Calculated properties

At the DFT (r2SCAN) level, a (201) slab of WHf2Si2 (P4/mbm) shows a surface energy of 2.32 J/m2.

According to DFT (r2SCAN), a (102) slab of TaHfAlN4 (P21/c) has a surface energy of 1.75 J/m2.

According to DFT (r2SCAN), the (10-10) surface of Cu2SiO3 (P6/mmm) has a surface energy of 0.39 J/m2.

According to r2SCAN+rVV10, the (110) surface of InGaAs2 (P-42c) has a surface energy of 0.75 J/m2.